Calculated properties

Mg$_{3}$ZnHg$_{2}$O$_{6}$ in No. 5 was studied in DFT-HSE06 (remark: doubtful: it includes the strain energy of another functional's geometry), where its mixing energy relative to MgZnO$_{2}$ and MgHgO$_{2}$ in the P-4m2 structure equals 8.876 meV atom⁻¹.